Formula & Symmetry & Theory & Formation energy [eV per atom] \\
\hline
AlIr₂Li₅Si₂ & R3m & r2SCAN & -0.53 \\
Ni7Ga9 & P-3m1 & r2SCAN & -0.39 \\
ScBaHO₂ & P4/mmm & r²SCAN+rVV10 & -2.75 \\
Pd₃Mg₅Ca₂ & P4/mbm & r2SCAN & -0.43 \\
ThIrSb & P63mc & r2SCAN & -0.98 \\
Sc2OsAg2 & I4/mmm & PBEsol & -0.38 \\
ZnPt₃Mg₃Ge₃ & P3m1 & r2SCAN & -0.57 \\
CaNaF₃ & R3c & r²SCAN+rVV10 & -3.70 \\
Li6V9O8(PO4)4 & P-3m1 & r²SCAN+U & -2.42 \\
FeYSi₂ & P2₁/m & r2SCAN & -0.62 \\
Pd₃P & Pnma & r2SCAN & -0.51 \\
InLiF₄ & Pbcn & r²SCAN+rVV10 & -2.98 \\